Simulation summary

We ran B3LYP-D4/C-PCM on the first TS of the aqueous WO2(OH)-OWO2OH + HF reaction (W-O bond breaking, cluster model of WO3) (2 further explicit waters, etchant at 1 mol/L, a path on which the metal first binds the new group; at this point: W-F forms and H transfer) and found that its W(central)–O(leaving) bond length is 1.883 Å, its magnitude of the imaginary vibrational frequency is 300 cm^-1, its tungsten–fluorine separation along the forming bond is 2.391 Å and its angle between the forming bond and the leaving-group bond is 78 degrees.
We ran r²SCAN on r²SCAN+rVV10 geometries on an N atom (bonded to 2 C and Ta; one of 3 alike) of intact adsorbed Ta(NMe2)5 on clean α-Al2O3(0001) (adsorbed at a surface density of 0.73 × 10¹⁴ per cm²) (remark: partly dissociated, with a bond stretched by over 18%; at best metastable, as a reacted form is lower) and found that its N Bader charge (ground state) is -1.26 e, its N Bader charge (core-hole state, incl. hole charge) is -1.19 e, its adsorbate Bader electron gain in the core-hole state (overstates charge transfer) is 0.10 and its range of initial-state N 1s core-level shifts among like atoms (max − min) is 0.23 eV.
When niobium at the hafnium position paired with lutetium at the hafnium position in m-hafnium dioxide (charge +1, spin 1/2, about C1 symmetry, nucleus: O with 2 Hf at 2.14 to 2.16 Å and 1 Lu at 2.33 Å, with the most spin) is calculated with HSE06, the smallest-magnitude principal value of the ¹⁷O hyperfine tensor is 74.9 MHz, the intermediate-magnitude principal value of the ¹⁷O hyperfine tensor is 75.4 MHz, the principal component of A(¹⁷O) with the largest absolute value is -283 MHz and the core contribution to the ¹⁷O Fermi contact term is 101 MHz.
We ran rev-vdW-DF2 on interstitial F in the subsurface of ferromagnetic Co(0001) (least strongly bound atom of the F adlayer (10.5 nm⁻², 5 per cell), lowest-energy site at a depth of 2.15 to 4.3 Å, other adatoms remaining on the surface) (remark: metastable, as a structure with a displaced host atom lies lower) and found that its maximum host-atom displacement induced by all F atoms in the cell is 0.84 Å and its energy cost of the host-lattice distortion caused by all F atoms in the cell together is 2.63 eV.
When the O atom (of those within 4 Å) whose 1s level changes most at an O vacancy holding one H (charge -1; with two electrons trapped on metals) in a-InGaZnO (In:Ga:Zn = 5:1:6) is calculated with r²SCAN ΔSCF (remark: not checked against measurements; a learned potential made the glass; most sites may ionize in a larger cell; some sites aren't minima in HSE06; some sites include a lasting rearrangement of the glass; most sites are probably less stable than at charge +1), the site-to-site variation (1σ) in the O 1s core-level shift across 28 sites is 0.54 eV.
When Ga on Hf's site near the interface of amorphous HfO2 on amorphous InGa3Zn2O8 (1.9 Å into the amorphous HfO2 from interface 1, at a site bonded to 6 O) is calculated with HSE06 (remark: one site in one model; a metastable level; involves a charge at which the stack's own anions bond to each other; not converged with the cell's size; this method missed its lab check), the (+1/0) charge transition level above the a-InGa3Zn2O8 VBM is 2.19 eV, the trap level (+1/0) below E_C of a-InGa3Zn2O8 is 0.67 eV, the (+1/0) charge transition level above the a-HfO2 VBM is 1.64 eV and the trap level (+1/0) below E_C of a-HfO2 is 3.91 eV.
We ran RPBE//rev-vdW-DF2 on the reaction Al(CH3CH(CH2)CH3)Cl2* → AlCl2* + CH3CH(CH2)CH3* on Al/Cu-terminated η2-CuAl(001) (axes b < c < a) (remark: this method puts whole depositions too far uphill) and found that its ΔE_r (each adsorbed species calculated separately) is 0.40 eV.
When the dissociation of adsorbed Al(N(CH3)2)Cl2 into adsorbed Al(N(CH3)2)Cl and Cl on Al/Ru-terminated RuAl(110) is calculated with rev-vdW-DF2, the r(Al···Cl) of the scissile bond in the transition structure is 2.34 Å, the magnitude of the imaginary vibrational wavenumber at the saddle point, slab kept rigid is 29 cm^-1, the net adsorbate charge at the transition state from Bader analysis is -0.04 e and the zero-point energy contribution to the forward activation barrier is 0.10 eV.
When a pair of substitutional ruthenium (replacing rhodium) and interstitial oxygen atoms in metallic rhodium (Rh) in Fm-3m, no. 225 (periodic simulation cell of 108 sites) is calculated with r2SCAN, the Ru–O distance in the lowest-energy configuration found is 1.91 Å.
We ran ωB97X-D3(BJ) on gaseous Sc(SMe)3⁻ (doublet, anion of: tris(methanethiolato)scandium) and found that its Hirshfeld partial charge on scandium is 0.15 e, its Hirshfeld charge on each methanethiolato ligand is -0.38 e, its spin population (Hirshfeld) of the scandium atom is 0.92 and its Hirshfeld spin population on each methanethiolato ligand is 0.02.
When H2O(ads) on Ir(211) at a preadsorbed hfac coverage of 1.6 nm⁻² (1.82 nm² cell, hfac: hexafluoroacetylacetonate) is calculated with rev-vdW-DF2, the d_min(O–Ir), adsorbate O to surface Ir is 2.16 Å and the longest O–H bond in the adsorbed species is 1.03 Å.
When the aqueous cleavage of the Si-O bond of Si(OH)3-OPO(OH)2 (a cluster model of phosphosilicate glass) by HF with H3PO4 (reactants plus 3 explicit H2O, preformed etchant complex conc. 1 M, associative mechanism) is calculated with r²SCAN-D4/SMD//B3LYP-D4 (remark: this method missed its lab check), the Gibbs free energy of association of the separated reactants into the reactant complex at 25 °C is -18.9 kJ mol⁻¹, the Gibbs activation energy ΔG‡ of TS1 measured from the separate reactants (2 H transfers with formation of the Si-F bond, 25 °C) is 19.0 kJ mol⁻¹, the G_rel of the intermediate (adduct, 25 °C, separated reactants as reference) is -19.7 kJ mol⁻¹, the relative free energy of TS2 at 25 °C (Si-O cleavage, separated reactants taken as zero) is -8.4 kJ mol⁻¹ and the ΔG_PC relative to isolated reactants (T = 25 °C) is -41.7 kJ mol⁻¹.
We ran ωB97X-D3(BJ) on the GeH(OH)3 + H2O → Ge(OH)4 + H2 protolysis transition state in the gas phase (reaction path with 2S+1 = 1) and found that its Ge-H distance (breaking bond) is 1.86 Å, its Mayer bond order of the scissile germanium–hydrogen bond is 0.43, its H-O distance (breaking bond) is 1.29 Å, its Mayer bond order of the scissile hydrogen–oxygen bond is 0.34, its interatomic distance R(Ge-O) of the incipient bond is 1.97 Å and its Ge–O Mayer bond order (forming bond) is 0.67.
When the third transition state in the aqueous cleavage of the Si-H bond of SiH(OH)2-H by F⁻ (3 further explicit waters, etchant at 1 mol/L, associative path; at this point: H transfer) is calculated with B3LYP-D4/C-PCM, the Si(central)–H(leaving) bond length is 3.463 Å and the magnitude of the imaginary vibrational frequency is 647 cm^-1.
When V_O in a-In-Ga-Zn-O (In:Ga:Zn = 2:1:1) (model 2 (171 atoms/cell)) is calculated with HISS + transition-state theory with r²SCAN prefactors (remark: a learned potential made the glass; not checked against measurements; corrected for the glass's own relaxation), the activation energy for defect diffusion (charge +2, 100–400 °C) is 1.27 eV and the base-10 logarithm of the diffusivity prefactor D_0 in cm²/s in the +2 charge state, 100–400 °C is 0.0.
We ran HSE06 on osmium at the tin position in rutile stannic oxide in P4_2/mnm, no. 136 (charge +3, spin 1/2, about D2h symmetry, nucleus: O with 1 Os at 1.85 Å and 2 Sn at 2.26 to 2.27 Å, 1.85 Å from the atom with the most spin, mean of 2 alike) and found that its a_iso(¹⁷O) is 1.41 MHz, its electron–nuclear dipolar coupling constant T for ¹⁷O (A∥ = A_iso + 2T) is 2.44 MHz, its ¹⁷O C_Q is -2.52 MHz, its η_EFG is 0.67, its Voronoi spin population of the atom is -0.019 electrons and its PAW-sphere p spin population of the atom is -0.021 electrons.